Computed values

| Formula | System | Functional | Remark | Result |
|---|---|---|---|---|
| a-Al₂O₃ with a surface OH coverage of 7.2 per nm² | reaction O-H* + WF6 → O-WF5* + HF at a full inhibitor layer of (dimethylamino)trimethylsilane (bound by SiMe3(NMe2) + H* → SiC3H9* + C2H7N; 2.7 per nm²), lateral cell area 1.11 nm², under 10 Pa of gas | transition-state theory on r²SCAN+rVV10 | not checked against measurements; one patch of a glass that a learned potential made; the slab has a lower form; with estimated vibrations | log10 of the prefactor of the reaction from the adsorbed state in s⁻¹ at 400 °C 11.0; log10(k/s⁻¹) from the adsorbed state at 400 °C 1.1 |
| H/4H-SiC(0001) (one H on every first-layer Si) | reaction Si-H* + Ru(dmbd)(CO)3 → Si-Ru(CO)3(dmbd·H)* (Ru(dmbd)(CO)3 = tricarbonyl(2,3-dimethylbutadiene)ruthenium), lateral cell area 0.98 nm², under 10 Pa of gas | transition-state theory on r²SCAN+rVV10 | this method missed its lab check on sticking probabilities; on the hexagonally stacked one of this polytype's two terraces; with estimated vibrations | log10 of the prefactor of the reaction from the adsorbed state in s⁻¹ at 250 °C 13.6; log10(k/s⁻¹) from the adsorbed state at 250 °C -8.0 |
| pristine (110) surface of NiAl | tetrakis(dimethylamido)hafnium adsorbed on a full inhibitor layer of butanethiol (bound by BuSH → C4H9S* + ½ H2; 6.5 per nm²), lateral cell area 0.92 nm², under 10 Pa of gas | transition-state theory on rev-vdW-DF2//r²SCAN+rVV10 | not checked against measurements; crowded by its periodic images; with estimated vibrations | log10 θ_eq of the intact molecule at 250 °C, neglecting reactions -10.8 |
| θ-TaN(0001) bearing a full NH overlayer in the N sites of the following layer | MoO2Cl2 adsorbed, lateral cell area 0.89 nm², under 10 Pa of gas | transition-state theory on optB88-vdW//r²SCAN+rVV10 | not checked against measurements; crowded by its periodic images; its electronic state is in doubt; the adsorbed molecule is an ion | log10 θ_eq of the intact molecule at 250 °C, neglecting reactions -4.9 |
| a-HfO₂ with a surface OH coverage of 6.7 per nm² | reaction O-H* + Hf(NMe2)4 → O-Hf(NMe2)3* + HNMe2 (Hf(NMe2)4 = tetrakis(dimethylamido)hafnium) at a full inhibitor layer of pinacolborane (bound by HBpin + H* → BC6H12O2* + H2; 3.3 per nm²), less one molecule per cell,, lateral cell area 1.19 nm², under 10 Pa of gas | transition-state theory on HSE06-D3(BJ)//r²SCAN+rVV10 | not checked against measurements; a surface atom is drawn up, over an unknown barrier; an unconfirmed saddle; one patch of a glass that a learned potential made; the separated products may be too high; with estimated vibrations | lg(r_net / s⁻¹) per site, competing pathways excluded, T = 150 °C -31.0; lg(r_net / s⁻¹) per site, competing pathways excluded, T = 250 °C -26.1; lg(r_net / s⁻¹) per site, competing pathways excluded, T = 350 °C -22.7 |
| bare Ru(0001) | reaction [C5H14NSi]* + HfCp2Me2 → Me* + [C5H14NSi]Hf(C5H5)2Me* (HfCp2Me2 = bis(cyclopentadienyl)dimethylhafnium) at a full inhibitor layer of (dimethylamino)trimethylsilane (bound by SiMe3(NMe2) → SiC5H14N* + ½ H2; 1.9 per nm²), less one molecule per cell,, 1.57 nm² cell, gas at 10 Pa | transition-state theory on r²SCAN+rVV10 | not checked against measurements; from a constrained structure, not a true saddle; with estimated vibrations | log10 of the prefactor of the reaction from the adsorbed state in s⁻¹ at 250 °C 13.1; log10(k/s⁻¹) from the adsorbed state at 250 °C -13.7 |
| clean Cu(111) surface | reaction C8H17S* + H2O → OctSH + OH* at a full inhibitor layer of 1-octanethiol (bound by OctSH → C8H17S* + ½ H2; 6.1 per nm²), simulation cell cross-section 1.48 nm² | rev-vdW-DF2//r²SCAN+rVV10 | r2SCAN+rVV10 missed its lab check on layers' densities and losses; a higher saddle may lie on the way; a lower path may exist | apparent barrier (transition state vs. separated reactants) 1.14 eV; greatest barrier out of a local minimum on the reaction path 0.72 eV |
| bare Co(0001) | reaction Ru(EtCp)2 → Ru(EtCp)* + EtCp* (Ru(EtCp)2 = bis(ethylcyclopentadienyl)ruthenium) at a full inhibitor layer of butylphosphonic acid (bound by BuPO3H2 → PC4H10O3* + ½ H2; 5.4 per nm²), less one molecule per cell,, 1.47 nm² cell | optB88-vdW//r²SCAN+rVV10 | not checked against measurements; a surface atom is drawn up, over an unknown barrier; from a constrained structure, not a true saddle | apparent barrier (transition state vs. separated reactants) 4.44 eV; activation energy from the adsorbed state 5.41 eV; ΔE_TS, inhibited minus uninhibited surface, each at its best site 4.89 eV |